Calculated properties

formula; symmetry; system; functional; ΔE_RPA (half-Heusler) [meV/atom]; unsigned energy difference vs. the MgAgAs-type half-Heusler structure (RPA) [meV/atom]
hexagonal LaPtP; No. 194; -; the RPA on a second structure type (on r2SCAN's orbitals); 470; 470
orthorhombic NaCaSb; No. 62; -; the RPA on a second structure type (on r2SCAN's orbitals); 5; 5
hexagonal LiPtSn; No. 194; type: half-Heusler; the RPA on a second structure type (on r2SCAN's orbitals); 122; 122
NaCdAs; P4/nmm; type: half-Heusler; the RPA on a second structure type (on r2SCAN's orbitals); 29; 29
tetragonal NaLiTe; No. 129; type: half-Heusler; the RPA on a second structure type (on r2SCAN's orbitals); 70; 70